zinc-blende cadmium sulfide (space group No. 216) / MACE-MPA-0 (machine-learned potential) (remark: doubtful: it includes the strain energy of another functional's geometry) / energy relative to the wurtzite structure: 4.17 meV/atom